Computed values

At the DFT (LDA) level, hexagonal TiMo<sub>3</sub>Te<sub>8</sub> (#187) shows an energy of formation of -0.31 eV per atom. At the optB88-vdW level, rhombohedral Zr<sub>5</sub>Al<sub>2</sub>C<sub>3</sub> (#166) (remark: doubtful: it includes the strain energy of another functional's geometry) shows an energy of formation of -0.83 eV per atom.